DFT results

With OFR2, we obtain for the W(V) defect in vanadium aluminum carbide MAX phase (P6₃/mmc) (1 of 16 replaced) (remark: doubtful: it includes the strain energy of another functional's geometry) an energy of substitution of 0.89 eV.
Calculations on As substituting for S (next to 1 Hf and 2 Sn) in HfSn3S2Se6 (Pm) (1 in 4) with SevenNet-l3i5+D3(BJ) (machine-learned potential) yield an energy of substitution of 1.56 eV.
With PBEsol, we obtain for the Ta(W) defect in scandium tungsten fluoride ScWF₆ (Fm3̄m) (1 of 4 replaced) (remark: doubtful: a missing or small moment may come from starting with too little spin, or none) an energy of substitution of -3.24 eV.
With r2SCAN+SOC, we obtain for the In(Al) defect (site 3 of 4) in Ti₃Al₇ intermetallic (P1̄) (1 of 21 replaced) (remark: doubtful: it includes the strain energy of another functional's geometry) an energy of substitution of 0.72 eV.
Calculations on the P(Bi) defect (3-fold site) in smirnite (Bi₂TeO₅) (1 of 8 replaced) with LDA (remark: doubtful: it includes the strain energy of another functional's geometry) yield an energy of substitution of -0.94 eV.
Calculations on the Mg(Zn) defect (next to 2 Pd and 10 Zn) in PdZn₈ intermetallic (I4/mmm) (1 of 24 replaced) with HSE06 (remark: doubtful: it includes the strain energy of another functional's geometry) yield an energy of substitution of -0.14 eV.
With MACE-MPA-0 (machine-learned potential), we obtain for the Pb(In) defect in mercury indium chloride HgInCl (I4/mmm) (1 of 10 replaced) (remark: doubtful: it includes the strain energy of another functional's geometry) an energy of substitution of 0.19 eV.
With r²SCAN, we obtain for the Si(Ga) defect (7-fold site) in barium gallium oxide Ba₄Ga₂O (P2₁/m) (1 of 8 replaced) an energy of substitution of -0.01 eV.
With HSE06, we obtain for the Ni(Rh) defect in yttrium rhodium aluminum germanide YRhAl₄Ge₂ (R3̄m) (1 of 4 replaced) (remark: doubtful) an energy of substitution of 1.17 eV.
Calculations on Se substituting for S (site 2 of 3) in Pb3SnS4 (Pmn21) (1 in 16) with LDA (remark: doubtful: it includes the strain energy of another functional's geometry) yield an energy of substitution of 0.23 eV.
Calculations on Al substituting for Si in La2Fe2GeSi (P4mm) (1 in 4) with PBEsol yield an energy of substitution of 1.45 eV.
Calculations on the In(Si) defect in Nb₅Si₃ (pentaniobium trisilicide) (P6₃/mcm) (1 of 12 replaced) with MACE-MPA-0 (machine-learned potential) yield an energy of substitution of 2.48 eV.
With PBEsol, we obtain for the Sb(As) defect (site 3 of 7) in indium gallium aluminum arsenide In₄GaAl₂As₇ (Cm) (1 of 21 replaced) an energy of substitution of 0.49 eV.
With PBEsol, we obtain for the Al(Zn) defect in Mg₅Zn intermetallic (R32) (1 of 8 replaced) an energy of substitution of 0.11 eV.
Calculations on the La(Sr) defect (3-fold site) in Sr₅Pd₂In intermetallic (Fmmm) (1 of 20 replaced) with PET-OMAD-S (machine-learned potential) yield an energy of substitution of 0.04 eV.
With vdW-DF-cx, we obtain for Pt substituting for Ti in 1T-TiTe2 (P-3m1) (1 in 9) (remark: doubtful: it includes the strain energy of another functional's geometry) an energy of substitution of 1.99 eV.